Relaxed structures from a DFT study of interstitial Li at the As core of the Lomer edge dislocation in GaAs (F-43m)

They can include metastable forms and reference structures, such as a clean host or a free molecule. Learned potentials proposed many of the starting structures, and made any amorphous part.

The defect in the dipole's cell (As280Ga280Li, charge +1), relaxed in r2SCAN:
561
Lattice="19.9079 -20.1493 -2.0116 19.9108 20.1493 1.9971 0 0 16.0337" pbc="T T T"
Ga 19.956 -17.991 0
As 22.048 -16.562 -0.007
As 18.074 -16.508 -0.007
Ga 24.428 -12.283 -0.009
Ga 20.438 -12.247 -0.008
Ga 16.544 -12.138 -0.006
Ga 12.631 -11.976 -0.005
As 26.508 -10.885 -0.01
As 18.531 -10.752 -0.007
As 22.451 -10.812 -0.009
As 10.615 -10.673 -0.004
As 14.637 -10.677 -0.006
Ga 8.637 -6.676 -0.003
Ga 12.599 -6.673 -0.005
Ga 16.497 -6.563 -0.006
Ga 20.365 -6.476 -0.008
Ga 24.372 -6.471 -0.01
Ga 28.457 -6.383 -0.009
Ga 32.562 -6.383 -0.004
As 10.616 -5.361 -0.004
As 6.731 -5.224 -0.003
As 14.504 -5.223 -0.005
As 18.354 -5.037 -0.007
As 22.316 -5.028 -0.009
As 26.351 -4.977 -0.01
As 34.685 -4.988 0.007
As 30.514 -4.856 -0.008
Ga 9.402 -1.237 -0.004
Ga 11.836 -1.238 -0.004
Ga 5.562 -0.821 0
Ga 15.679 -0.823 -0.007
Ga 1.556 -0.737 0.009
Ga 19.691 -0.744 -0.007
Ga 23.726 -0.699 -0.008
Ga 37.342 -0.653 0.04
Ga 27.815 -0.62 -0.008
Ga 33.226 -0.613 -0.003
As 19.561 -19.401 1.997
Ga 18.292 -15.089 1.997
Ga 22.259 -15.136 1.996
As 20.329 -13.67 1.996
As 24.347 -13.736 1.995
As 16.476 -13.516 1.998
Ga 18.529 -9.359 1.997
Ga 22.451 -9.366 1.995
Ga 26.494 -9.396 1.994
Ga 30.517 -9.406 1.994
Ga 10.617 -9.331 2
Ga 14.626 -9.331 1.998
As 8.608 -8.016 2.001
As 12.624 -8.015 1.999
As 16.577 -7.932 1.998
As 20.469 -7.899 1.996
As 24.461 -7.93 1.994
As 28.506 -7.878 1.994
Ga 10.618 -4.029 2
Ga 6.851 -3.864 2.002
Ga 14.388 -3.863 1.999
Ga 18.16 -3.625 1.997
Ga 22.128 -3.597 1.995
Ga 26.215 -3.521 1.994
Ga 34.822 -3.512 2
Ga 30.512 -3.36 1.995
As 8.794 -2.51 2
As 12.441 -2.512 2
As 5.127 -2.213 2.003
As 16.111 -2.214 1.998
As 20.048 -2.148 1.997
As 24.056 -2.118 1.995
As 36.997 -2.12 1.998
As 28.218 -2.024 1.995
As 32.822 -2.02 1.995
Ga 8.186 1.911 2.002
Ga 13.051 1.908 1.999
Ga 4.059 2.102 2.005
Ga 17.18 2.096 1.997
Ga 21.192 2.144 1.996
Ga 25.129 2.205 1.996
Ga 35.925 2.216 1.994
Ga 28.791 2.683 1.994
Ga 32.258 2.686 1.994
As 10.616 3.106 2
As 6.242 3.468 2.002
As 14.993 3.466 1.999
As 19.098 3.583 1.997
As 23.068 3.635 1.997
As 26.769 3.932 1.994
As 34.28 3.936 1.992
As 30.524 4.28 1.993
Ga 8.595 7.715 2.001
Ga 12.629 7.713 2
Ga 16.711 7.861 1.998
Ga 20.706 7.895 1.997
Ga 24.6 8.005 1.995
Ga 28.512 8.171 1.994
As 10.613 9.239 2.002
As 14.628 9.261 2.002
As 18.69 9.333 2
As 22.612 9.392 1.998
As 26.504 9.47 1.995
Ga 24.652 13.583 1.996
Ga 16.767 13.679 2.003
Ga 20.785 13.673 2.003
As 18.828 15.119 2.007
As 22.793 15.112 2
Ga 19.956 -17.991 3.994
As 22.049 -16.562 3.999
As 18.074 -16.508 4
Ga 24.429 -12.283 3.999
Ga 20.438 -12.247 4
Ga 16.544 -12.138 4.002
Ga 12.631 -11.976 4.003
As 26.508 -10.885 3.998
As 18.531 -10.752 4.002
As 22.452 -10.812 3.999
As 10.615 -10.673 4.004
As 14.637 -10.676 4.002
Ga 8.636 -6.675 4.005
Ga 12.599 -6.673 4.003
Ga 16.497 -6.563 4.002
Ga 20.365 -6.476 4
Ga 24.373 -6.47 3.998
Ga 28.46 -6.38 3.997
Ga 32.575 -6.377 3.996
As 10.616 -5.361 4.004
As 6.731 -5.224 4.005
As 14.504 -5.223 4.003
As 18.354 -5.037 4.001
As 22.316 -5.028 4
As 26.352 -4.976 3.998
As 34.693 -4.975 3.996
As 30.519 -4.855 3.997
Ga 9.402 -1.237 4.004
Ga 11.836 -1.238 4.005
Ga 5.561 -0.82 4.007
Ga 15.679 -0.823 4.002
Ga 1.55 -0.736 4.008
Ga 19.691 -0.744 4.001
Ga 23.726 -0.699 3.999
Ga 37.33 -0.686 3.994
Ga 27.815 -0.619 3.998
Ga 33.231 -0.613 3.996
As 7.753 0.53 4.006
As 13.483 0.529 4.003
As 3.683 0.696 4.008
As 17.555 0.694 4.001
As 21.586 0.744 4
As 25.621 0.816 4
As 35.431 0.821 3.994
As 29.28 1.343 3.998
As 31.767 1.347 3.997
Ga 10.615 4.631 4.005
Ga 6.402 4.91 4.006
Ga 14.831 4.908 4.003
Ga 18.885 5.006 4.001
Ga 22.852 5.051 4.001
Ga 26.68 5.305 3.998
Ga 34.372 5.31 3.996
Ga 30.525 5.58 3.997
As 8.58 6.212 4.005
As 12.65 6.211 4.004
As 16.795 6.411 4.003
As 20.814 6.474 4.002
As 24.665 6.629 3.999
As 28.515 6.838 3.998
As 32.535 6.839 3.996
Ga 14.639 10.754 4.004
Ga 18.691 10.781 4.003
Ga 22.617 10.787 4.001
Ga 26.519 10.815 3.999
As 16.678 12.219 4.005
As 20.674 12.248 4.002
As 24.567 12.215 4
As 12.625 12.27 4.007
Ga 22.992 16.526 4.004
Ga 19.024 16.558 4.009
As 21.102 18.003 4.004
As 19.573 -19.394 6.002
Ga 18.292 -15.089 6.003
Ga 22.258 -15.137 6.003
As 20.329 -13.67 6.004
As 24.346 -13.736 6.003
As 16.475 -13.516 6.006
Ga 18.529 -9.359 6.006
Ga 22.451 -9.366 6.003
Ga 26.494 -9.396 6.002
Ga 30.517 -9.406 5.999
Ga 10.617 -9.331 6.008
Ga 14.626 -9.331 6.007
As 8.608 -8.017 6.009
As 12.624 -8.015 6.007
As 16.577 -7.932 6.007
As 20.469 -7.899 6.004
As 24.461 -7.93 6.002
As 28.506 -7.878 6
Ga 10.618 -4.029 6.008
Ga 6.851 -3.864 6.009
Ga 14.388 -3.863 6.008
Ga 18.16 -3.625 6.005
Ga 22.128 -3.597 6.004
Ga 26.215 -3.521 6.001
Ga 34.822 -3.512 5.993
Ga 30.511 -3.36 5.998
As 8.794 -2.51 6.008
As 12.441 -2.512 6.009
As 5.127 -2.213 6.01
As 16.111 -2.214 6.006
As 20.048 -2.148 6.005
As 24.056 -2.118 6.003
As 36.997 -2.12 5.991
As 28.218 -2.024 6.001
As 32.822 -2.02 5.997
Ga 8.186 1.911 6.01
Ga 13.052 1.908 6.007
Ga 4.059 2.102 6.01
Ga 17.18 2.097 6.005
Ga 21.192 2.144 6.004
Ga 25.129 2.205 6.004
Ga 35.925 2.216 5.995
Ga 28.791 2.682 6.001
Ga 32.258 2.686 5.999
As 10.616 3.106 6.008
As 6.242 3.468 6.01
As 14.993 3.467 6.007
As 19.098 3.583 6.006
As 23.068 3.635 6.005
As 26.769 3.932 6.002
As 34.28 3.936 6
As 30.524 4.28 6.001
Ga 8.596 7.716 6.009
Ga 12.631 7.715 6.008
Ga 16.711 7.864 6.007
Ga 20.705 7.898 6.005
Ga 24.599 8.006 6.003
Ga 28.512 8.171 6.002
As 10.613 9.24 6.008
As 14.629 9.264 6.007
As 18.689 9.336 6.006
As 22.611 9.394 6.004
As 26.504 9.47 6.003
Ga 24.65 13.584 6.003
Ga 16.766 13.683 6.007
Ga 20.781 13.673 6.005
As 18.828 15.121 6.006
As 22.792 15.111 6.005
Ga 37.342 -0.652 7.949
Ga 19.955 -17.987 8.006
As 22.049 -16.561 8.008
As 18.074 -16.506 8.009
Ga 24.428 -12.283 8.007
Ga 20.438 -12.247 8.009
Ga 16.544 -12.138 8.01
Ga 12.631 -11.976 8.012
As 26.508 -10.886 8.006
As 18.531 -10.753 8.01
As 22.451 -10.812 8.007
As 10.616 -10.673 8.013
As 14.637 -10.677 8.011
Ga 8.637 -6.676 8.013
Ga 12.599 -6.673 8.012
Ga 16.497 -6.563 8.011
Ga 20.365 -6.476 8.008
Ga 24.372 -6.471 8.006
Ga 28.456 -6.383 8.004
Ga 32.562 -6.383 7.996
As 10.616 -5.361 8.012
As 6.731 -5.224 8.013
As 14.504 -5.223 8.012
As 18.354 -5.037 8.009
As 22.316 -5.028 8.008
As 26.351 -4.977 8.005
As 34.685 -4.988 7.985
As 30.514 -4.856 8.002
Ga 9.402 -1.237 8.012
Ga 11.836 -1.238 8.013
Ga 5.562 -0.821 8.013
Ga 15.679 -0.823 8.01
Ga 1.556 -0.737 8.007
Ga 19.691 -0.744 8.009
Ga 23.726 -0.699 8.007
Ga 27.815 -0.62 8.004
Ga 33.226 -0.613 7.994
As 7.753 0.53 8.014
As 13.483 0.529 8.011
As 3.685 0.697 8.015
As 17.555 0.694 8.009
As 21.586 0.744 8.008
As 25.622 0.816 8.008
As 35.427 0.825 8.003
As 29.28 1.343 8.005
As 31.767 1.35 8.004
Ga 10.614 4.631 8.012
Ga 6.401 4.91 8.014
Ga 14.831 4.908 8.011
Ga 18.885 5.006 8.01
Ga 22.852 5.051 8.009
Ga 26.681 5.305 8.007
Ga 34.372 5.311 8.003
Ga 30.526 5.579 8.005
As 8.58 6.212 8.013
As 12.65 6.211 8.011
As 16.795 6.411 8.01
As 20.814 6.474 8.009
As 24.666 6.629 8.007
As 28.516 6.837 8.006
As 32.535 6.839 8.005
Ga 14.639 10.754 8.011
Ga 18.691 10.78 8.01
Ga 22.617 10.787 8.008
Ga 26.519 10.815 8.007
As 16.678 12.219 8.009
As 20.674 12.248 8.008
As 24.567 12.216 8.007
As 12.625 12.27 8.008
Ga 22.992 16.526 8.006
Ga 19.024 16.558 8.004
As 21.102 18.003 8.006
As 19.573 -19.391 10.014
Ga 18.292 -15.088 10.013
Ga 22.258 -15.137 10.013
As 20.329 -13.67 10.013
As 24.346 -13.737 10.011
As 16.475 -13.516 10.015
Ga 18.528 -9.359 10.014
Ga 22.45 -9.367 10.012
Ga 26.492 -9.398 10.01
Ga 30.511 -9.412 10.008
Ga 10.617 -9.331 10.017
Ga 14.626 -9.331 10.015
As 8.608 -8.017 10.018
As 12.624 -8.015 10.016
As 16.577 -7.932 10.015
As 20.469 -7.899 10.013
As 24.46 -7.93 10.011
As 28.504 -7.879 10.009
Ga 10.618 -4.029 10.017
Ga 6.851 -3.864 10.017
Ga 14.388 -3.863 10.016
Ga 18.159 -3.625 10.013
Ga 22.127 -3.597 10.012
Ga 26.211 -3.523 10.01
Ga 34.76 -3.522 9.962
Ga 30.495 -3.364 10.003
As 8.794 -2.51 10.017
As 12.441 -2.512 10.017
As 5.128 -2.212 10.019
As 16.111 -2.214 10.014
As 20.048 -2.148 10.013
As 24.055 -2.118 10.012
As 36.992 -2.088 9.971
As 28.213 -2.024 10.01
As 32.799 -2.008 10.005
Ga 8.185 1.91 10.018
Ga 13.051 1.908 10.015
Ga 4.058 2.101 10.019
Ga 17.18 2.096 10.013
Ga 21.192 2.144 10.013
Ga 25.129 2.205 10.012
Ga 35.926 2.218 10.005
Ga 28.792 2.682 10.01
Ga 32.258 2.685 10.008
As 10.615 3.106 10.017
As 6.241 3.467 10.018
As 14.993 3.466 10.015
As 19.098 3.583 10.014
As 23.068 3.635 10.013
As 26.769 3.932 10.011
As 34.28 3.937 10.008
As 30.524 4.279 10.01
Ga 8.595 7.715 10.017
Ga 12.629 7.713 10.016
Ga 16.711 7.861 10.015
Ga 20.706 7.895 10.013
Ga 24.6 8.005 10.011
Ga 28.513 8.171 10.011
As 10.613 9.239 10.015
As 14.628 9.261 10.013
As 18.69 9.333 10.012
As 22.612 9.392 10.01
As 26.505 9.47 10.011
Ga 24.652 13.583 10.01
Ga 16.766 13.679 10.011
Ga 20.785 13.673 10.008
As 18.828 15.119 10.005
As 22.793 15.112 10.01
Ga 19.955 -17.987 12.021
As 22.049 -16.561 12.017
As 18.074 -16.506 12.018
Ga 24.428 -12.284 12.016
Ga 20.438 -12.247 12.018
Ga 16.544 -12.138 12.019
Ga 12.631 -11.976 12.02
As 26.507 -10.886 12.015
As 18.53 -10.753 12.018
As 22.451 -10.812 12.016
As 10.615 -10.673 12.021
As 14.637 -10.677 12.019
Ga 8.639 -6.676 12.022
Ga 12.6 -6.674 12.02
Ga 16.497 -6.563 12.019
Ga 20.365 -6.476 12.017
Ga 24.371 -6.471 12.015
Ga 28.451 -6.387 12.014
Ga 32.516 -6.418 12.013
As 10.617 -5.36 12.021
As 6.734 -5.223 12.022
As 14.504 -5.223 12.02
As 18.354 -5.037 12.018
As 22.315 -5.028 12.016
As 26.35 -4.977 12.015
As 34.664 -4.992 12.012
As 30.507 -4.852 12.014
Ga 9.402 -1.238 12.021
Ga 11.835 -1.238 12.021
Ga 5.561 -0.822 12.024
Ga 15.679 -0.823 12.019
Ga 1.555 -0.735 12.024
Ga 19.691 -0.744 12.018
Ga 23.726 -0.7 12.016
Ga 27.815 -0.62 12.015
Ga 33.227 -0.613 12.013
Ga 37.341 -0.642 12.012
As 7.753 0.53 12.023
As 13.483 0.529 12.019
As 3.684 0.697 12.025
As 17.555 0.694 12.018
As 21.586 0.744 12.017
As 25.622 0.816 12.017
As 35.423 0.829 12.011
As 29.28 1.343 12.014
As 31.767 1.349 12.014
Ga 10.614 4.63 12.021
Ga 6.4 4.91 12.023
Ga 14.831 4.907 12.019
Ga 18.886 5.005 12.018
Ga 22.853 5.05 12.017
Ga 26.681 5.305 12.015
Ga 34.372 5.31 12.013
Ga 30.526 5.579 12.014
As 8.579 6.212 12.021
As 12.65 6.21 12.02
As 16.795 6.409 12.019
As 20.814 6.474 12.017
As 24.666 6.629 12.016
As 28.516 6.837 12.015
As 32.535 6.839 12.013
Ga 14.635 10.742 12.019
Ga 18.692 10.77 12.019
Ga 22.621 10.782 12.015
Ga 26.52 10.814 12.016
As 16.677 12.208 12.007
As 20.675 12.242 12.008
As 24.567 12.215 12.015
As 12.624 12.265 12.01
Ga 22.996 16.523 12.011
Ga 19.048 16.563 11.986
As 21.111 18.01 12.015
As 19.572 -19.394 14.026
Ga 18.292 -15.089 14.024
Ga 22.258 -15.137 14.022
As 20.329 -13.67 14.022
As 24.346 -13.736 14.02
As 16.475 -13.516 14.024
Ga 18.528 -9.359 14.023
Ga 22.45 -9.367 14.02
Ga 26.492 -9.398 14.019
Ga 30.511 -9.412 14.019
Ga 10.617 -9.331 14.025
Ga 14.626 -9.331 14.023
As 8.608 -8.017 14.026
As 12.624 -8.015 14.024
As 16.577 -7.932 14.023
As 20.469 -7.899 14.021
As 24.46 -7.93 14.02
As 28.504 -7.879 14.02
Ga 10.618 -4.029 14.026
Ga 6.851 -3.864 14.027
Ga 14.388 -3.863 14.025
Ga 18.159 -3.625 14.022
Ga 22.127 -3.597 14.021
Ga 26.211 -3.523 14.02
Ga 30.496 -3.363 14.024
As 8.794 -2.51 14.025
As 12.441 -2.512 14.026
As 5.128 -2.212 14.029
As 16.111 -2.214 14.023
As 20.048 -2.148 14.022
As 24.055 -2.118 14.021
As 28.213 -2.024 14.02
As 32.799 -2.008 14.02
Ga 8.185 1.91 14.027
Ga 13.051 1.908 14.024
Ga 4.058 2.101 14.03
Ga 17.18 2.096 14.022
Ga 21.192 2.144 14.021
Ga 25.129 2.205 14.021
Ga 35.926 2.218 14.018
Ga 28.792 2.682 14.019
Ga 32.258 2.685 14.019
As 10.615 3.105 14.025
As 6.241 3.467 14.027
As 14.993 3.466 14.024
As 19.098 3.582 14.022
As 23.069 3.635 14.022
As 26.769 3.932 14.019
As 34.28 3.937 14.018
As 30.524 4.279 14.018
Ga 8.594 7.714 14.026
Ga 12.628 7.711 14.025
Ga 16.71 7.858 14.023
Ga 20.707 7.894 14.022
Ga 24.6 8.005 14.02
Ga 28.513 8.171 14.019
As 10.612 9.239 14.025
As 14.628 9.259 14.024
As 18.69 9.33 14.023
As 22.612 9.393 14.021
As 26.505 9.47 14.02
Ga 16.765 13.628 14.024
Ga 20.84 13.632 14.022
Ga 24.659 13.581 14.02
As 18.875 15.095 14.023
As 22.804 15.117 14.022
Li 16.892 16.592 14.023
Ga 34.76 -3.523 14.063
As 36.992 -2.089 14.051
As 7.753 0.53 16.032
As 13.483 0.529 16.028
As 3.685 0.697 16.035
As 17.555 0.694 16.026
As 21.586 0.744 16.026
As 25.622 0.816 16.025
As 35.427 0.825 16.019
As 29.28 1.343 16.023
As 31.767 1.35 16.023
Ga 10.614 4.63 16.03
Ga 6.401 4.91 16.032
Ga 14.831 4.907 16.028
Ga 18.886 5.005 16.027
Ga 22.853 5.051 16.026
Ga 26.681 5.305 16.024
Ga 34.372 5.311 16.022
Ga 30.526 5.579 16.023
As 8.58 6.212 16.03
As 12.65 6.21 16.029
As 16.795 6.409 16.028
As 20.814 6.474 16.027
As 24.666 6.629 16.024
As 28.516 6.837 16.023
As 32.535 6.839 16.021
Ga 14.635 10.742 16.029
Ga 18.692 10.771 16.027
Ga 22.621 10.782 16.027
Ga 26.52 10.814 16.024
As 16.677 12.208 16.04
As 20.675 12.242 16.035
As 24.567 12.216 16.025
As 12.624 12.265 16.039
Ga 22.996 16.523 16.033
As 21.111 18.01 16.029
Ga 19.048 16.564 16.06
